{"formula": "Fe2NiSiO6", "sg": "P21/c", "xc": "HSE06", "formation energy per atom [eV atom⁻¹]": -2.0}
{"formula": "Ru2VO4F2", "sg": "P42/mnm", "xc": "r2SCAN+U", "formation energy per atom [eV atom⁻¹]": -1.8}
{"formula": "Yb2La2Te5", "sg": "C2/m", "xc": "r2SCAN+rVV10", "formation energy per atom [eV atom⁻¹]": -1.8}
{"formula": "VMg3O4", "sg": "R-3m", "xc": "r2SCAN", "formation energy per atom [eV atom⁻¹]": -2.8}